- NbTa8 [I4/mmm], neutral O_i, 27-atom supercell, Nb-rich conditions: MACE-MPA-0 (machine-learned potential) formation energy -2.80 eV
- V3Ti5C4 [Cm], neutral Vac_C (site 1 of 4), 36-atom host supercell: HSE12s density of states within about 0.4 eV of the Fermi level 0.545 states/eV per atom
- GaRh2CaSi(100) surface [I4mm], 6.2 Å thin film: DFT-HSE06 density of states within about 0.2 eV of the Fermi level 0.532 states/eV per atom
- Pt2MoW [P4/mmm]: DFT-HSE06 density of states within about 0.4 eV of the Fermi level 0.568 states/eV per atom
- MoV, (001) slab, ~12 Å slab cut parallel to {100} of the cubic parent structure, with Re occupying the outermost Mo sites: SOGGA work function 4.30 eV
- InCo2Hf2, (100) slab, thickness ≈ 7 Å, indices referred to the ordered cell, Ni substituted for the outermost Co: DFT-HSE06 density of states within about 0.2 eV of the Fermi level 0.616 states/eV per atom
- Pt3LaSb(100) surface [I4mm], 12.5 Å thin film: mBEEF computed band gap 0.00 eV
- D03 Fe3Ge, Bi_Ge, on 1 of 8 sublattice sites: rMS-RPBEl (remark: doubtful: it includes the strain energy of another functional's geometry) substitution energy 2.58 eV
- CuNiCo5 [R3m]: EAM (force field) shear modulus (Hill average) 64.62 GPa, Young's modulus (Hill average) 171.7 GPa, elastic constant C11 282.2 GPa, elastic constant C12 123.2 GPa, elastic constant C13 97.69 GPa, elastic constant C33 300.1 GPa
- B2 WMo [Pm-3m], Nb substituting for W, 6.25% Nb: DFT-r2SCAN density of states within about 0.4 eV of the Fermi level 0.468 states/eV per atom
- VTaHfSi6 [P2], Sc_Ta, on 1 of 4 sublattice sites: vdW-DF2 density of states within about 0.4 eV of the Fermi level 0.325 states/eV per atom
- CuCoAl [P-62m]: mBEEF computed band gap 0.00 eV